Calculated properties

| formula | symmetry | method | net moment [μB/atom] |
|---|---|---|---|
| CrW<sub>3</sub>NbN<sub>5</sub> | P3m1 | PBEsol | 0.06 |